Computed values

Formula; Symmetry; Functional; Cell volume per atom [Å³ per atom]
tetragonal KMoO5PCl; #129; r2SCAN+U; 17.0